First-principles data

Task: estimate the r2SCAN result for BaMg2Sn2 [P4/nmm].
Answer: plasma frequency 3.11 eV, rms Fermi velocity 8.30 ×10⁵ m/s, resistivity times mean free path 50.4 ×10⁻¹⁶ Ω m², lowest plasma frequency 0.67 eV, highest plasma frequency 3.78 eV and resistivity times mean free path along best axis 34.7 ×10⁻¹⁶ Ω m²

Task: estimate the r2SCAN result for Nb$_{4}$V$_{2}$Zn$_{3}$C$_{3}$ [C2/c].
Answer: plasma frequency 2.04 eV, rms Fermi velocity 2.43 ×10⁵ m/s, resistivity times mean free path 30.4 ×10⁻¹⁶ Ω m², lowest plasma frequency 1.86 eV, highest plasma frequency 2.30 eV and resistivity times mean free path along best axis 26.4 ×10⁻¹⁶ Ω m²

Task: estimate the r2SCAN result for W$_{4}$Mo$_{5}$ [I4/mmm].
Answer: plasma frequency 7.41 eV, rms Fermi velocity 8.48 ×10⁵ m/s, resistivity times mean free path 8.11 ×10⁻¹⁶ Ω m², lowest plasma frequency 7.27 eV, highest plasma frequency 7.68 eV and resistivity times mean free path along best axis 7.54 ×10⁻¹⁶ Ω m²

Task: estimate the r2SCAN result for Ca$_{2}$ScIr$_{4}$Ge$_{3}$ [P$\bar{4}$m2].
Answer: plasma frequency 3.24 eV, rms Fermi velocity 4.36 ×10⁵ m/s, resistivity times mean free path 20.9 ×10⁻¹⁶ Ω m², lowest plasma frequency 2.69 eV, highest plasma frequency 3.49 eV and resistivity times mean free path along best axis 17.7 ×10⁻¹⁶ Ω m²

Task: estimate the r2SCAN result for Ti$_{3}$AlO [Cmcm].
Answer: plasma frequency 3.04 eV, rms Fermi velocity 2.96 ×10⁵ m/s, resistivity times mean free path 17.2 ×10⁻¹⁶ Ω m², lowest plasma frequency 2.06 eV, highest plasma frequency 4.08 eV and resistivity times mean free path along best axis 10.1 ×10⁻¹⁶ Ω m²

Task: estimate the r2SCAN result for Pt$_{3}$Zn$_{7}$ [C2/m].
Answer: plasma frequency 6.83 eV, rms Fermi velocity 9.29 ×10⁵ m/s, resistivity times mean free path 10.3 ×10⁻¹⁶ Ω m², lowest plasma frequency 6.37 eV, highest plasma frequency 7.12 eV and resistivity times mean free path along best axis 9.55 ×10⁻¹⁶ Ω m²

Task: estimate the r2SCAN result for NbCuGeSi [P4/nmm].
Answer: plasma frequency 1.94 eV, rms Fermi velocity 2.94 ×10⁵ m/s, resistivity times mean free path 44.0 ×10⁻¹⁶ Ω m², lowest plasma frequency 1.93 eV, highest plasma frequency 1.96 eV and resistivity times mean free path along best axis 42.1 ×10⁻¹⁶ Ω m²

Q: What does r2SCAN give for Ag$_{2}$V$_{3}$SbS$_{6}$ [Amm2]?
A: The plasma frequency is 1.64 eV, the rms Fermi velocity is 1.79 ×10⁵ m/s, the resistivity times mean free path is 34.6 ×10⁻¹⁶ Ω m², the lowest plasma frequency is 1.33 eV, the highest plasma frequency is 2.10 eV and the resistivity times mean free path along best axis is 21.3 ×10⁻¹⁶ Ω m².

Task: estimate the r2SCAN result for CoPd2Ag [P4/mmm].
Answer: plasma frequency 4.69 eV, rms Fermi velocity 4.26 ×10⁵ m/s, resistivity times mean free path 11.4 ×10⁻¹⁶ Ω m², lowest plasma frequency 3.26 eV, highest plasma frequency 5.26 eV and resistivity times mean free path along best axis 9.17 ×10⁻¹⁶ Ω m²

Q: What does r²SCAN+rVV10 give for Ti$_{5}$S$_{8}$ [Cm]?
A: The plasma frequency is 1.59 eV, the rms Fermi velocity is 2.00 ×10⁵ m/s, the resistivity times mean free path is 43.2 ×10⁻¹⁶ Ω m², the lowest plasma frequency is 0.31 eV, the highest plasma frequency is 2.00 eV and the resistivity times mean free path along best axis is 29.5 ×10⁻¹⁶ Ω m².

Task: estimate the r2SCAN result for La$_{5}$Bi$_{2}$O$_{12}$ [C2/m].
Answer: plasma frequency 1.28 eV, rms Fermi velocity 2.95 ×10⁵ m/s, resistivity times mean free path 90.1 ×10⁻¹⁶ Ω m², lowest plasma frequency 0.46 eV, highest plasma frequency 2.08 eV and resistivity times mean free path along best axis 33.9 ×10⁻¹⁶ Ω m²

Task: estimate the r2SCAN result for WNi2Rh6 [C2/m].
Answer: plasma frequency 3.99 eV, rms Fermi velocity 2.86 ×10⁵ m/s, resistivity times mean free path 9.67 ×10⁻¹⁶ Ω m², lowest plasma frequency 3.84 eV, highest plasma frequency 4.14 eV and resistivity times mean free path along best axis 9.10 ×10⁻¹⁶ Ω m²

Task: estimate the r2SCAN result for PrCuCd [P$\bar{6}$2m].
Answer: plasma frequency 3.68 eV, rms Fermi velocity 3.59 ×10⁵ m/s, resistivity times mean free path 14.5 ×10⁻¹⁶ Ω m², lowest plasma frequency 3.24 eV, highest plasma frequency 4.43 eV and resistivity times mean free path along best axis 10.1 ×10⁻¹⁶ Ω m²

Task: estimate the r2SCAN result for Hf$_{3}$Co$_{2}$Ir [P4/mmm].
Answer: plasma frequency 4.21 eV, rms Fermi velocity 4.56 ×10⁵ m/s, resistivity times mean free path 13.5 ×10⁻¹⁶ Ω m², lowest plasma frequency 2.98 eV, highest plasma frequency 4.71 eV and resistivity times mean free path along best axis 11.1 ×10⁻¹⁶ Ω m²

Q: What does r2SCAN give for W3Mo4Cr [P4/mmm]?
A: The plasma frequency is 6.22 eV, the rms Fermi velocity is 6.51 ×10⁵ m/s, the resistivity times mean free path is 8.92 ×10⁻¹⁶ Ω m², the lowest plasma frequency is 5.85 eV, the highest plasma frequency is 6.39 eV and the resistivity times mean free path along best axis is 8.51 ×10⁻¹⁶ Ω m².

Q: What does r2SCAN give for Rb8Au2HgO [P-1]?
A: The plasma frequency is 1.28 eV, the rms Fermi velocity is 2.90 ×10⁵ m/s, the resistivity times mean free path is 93.0 ×10⁻¹⁶ Ω m², the lowest plasma frequency is 1.06 eV, the highest plasma frequency is 1.48 eV and the resistivity times mean free path along best axis is 72.9 ×10⁻¹⁶ Ω m².

Q: What does r2SCAN give for CrAmS$_{3}$ [Pnma]?
A: The plasma frequency is 1.00 eV, the rms Fermi velocity is 0.94 ×10⁵ m/s, the resistivity times mean free path is 53.0 ×10⁻¹⁶ Ω m², the lowest plasma frequency is 0.69 eV, the highest plasma frequency is 1.29 eV and the resistivity times mean free path along best axis is 35.2 ×10⁻¹⁶ Ω m².

Q: What does r2SCAN give for ZrCo$_{2}$Ga$_{3}$ [P6/mmm]?
A: The plasma frequency is 1.97 eV, the rms Fermi velocity is 2.56 ×10⁵ m/s, the resistivity times mean free path is 36.4 ×10⁻¹⁶ Ω m², the lowest plasma frequency is 1.64 eV, the highest plasma frequency is 2.51 eV and the resistivity times mean free path along best axis is 26.7 ×10⁻¹⁶ Ω m².

Q: What does r2SCAN give for Mg14AlSb [Amm2]?
A: The plasma frequency is 4.87 eV, the rms Fermi velocity is 7.68 ×10⁵ m/s, the resistivity times mean free path is 16.7 ×10⁻¹⁶ Ω m², the lowest plasma frequency is 4.64 eV, the highest plasma frequency is 5.17 eV and the resistivity times mean free path along best axis is 15.1 ×10⁻¹⁶ Ω m².

Q: What does r2SCAN give for La$_{2}$Pt$_{6}$SiB [I4mm]?
A: The plasma frequency is 3.72 eV, the rms Fermi velocity is 4.46 ×10⁵ m/s, the resistivity times mean free path is 18.4 ×10⁻¹⁶ Ω m², the lowest plasma frequency is 3.06 eV, the highest plasma frequency is 4.77 eV and the resistivity times mean free path along best axis is 11.8 ×10⁻¹⁶ Ω m².

Task: estimate the r2SCAN result for Ni$_{2}$Pt$_{3}$ [P$\bar{1}$].
Answer: plasma frequency 4.14 eV, rms Fermi velocity 3.29 ×10⁵ m/s, resistivity times mean free path 11.5 ×10⁻¹⁶ Ω m², lowest plasma frequency 3.72 eV, highest plasma frequency 4.51 eV and resistivity times mean free path along best axis 10.4 ×10⁻¹⁶ Ω m²

Q: What does r2SCAN give for Sr2ZnPtO6 [R-3]?
A: The plasma frequency is 1.47 eV, the rms Fermi velocity is 1.72 ×10⁵ m/s, the resistivity times mean free path is 42.8 ×10⁻¹⁶ Ω m², the lowest plasma frequency is 1.37 eV, the highest plasma frequency is 1.65 eV and the resistivity times mean free path along best axis is 34.3 ×10⁻¹⁶ Ω m².

Q: What does r2SCAN give for ZrNbCr [Imma]?
A: The plasma frequency is 2.66 eV, the rms Fermi velocity is 2.38 ×10⁵ m/s, the resistivity times mean free path is 17.7 ×10⁻¹⁶ Ω m², the lowest plasma frequency is 2.21 eV, the highest plasma frequency is 3.25 eV and the resistivity times mean free path along best axis is 12.8 ×10⁻¹⁶ Ω m².

Task: estimate the r2SCAN result for La$_{2}$RuGe$_{2}$ [C2/m].
Answer: plasma frequency 1.95 eV, rms Fermi velocity 2.36 ×10⁵ m/s, resistivity times mean free path 33.4 ×10⁻¹⁶ Ω m², lowest plasma frequency 1.77 eV, highest plasma frequency 2.16 eV and resistivity times mean free path along best axis 27.0 ×10⁻¹⁶ Ω m²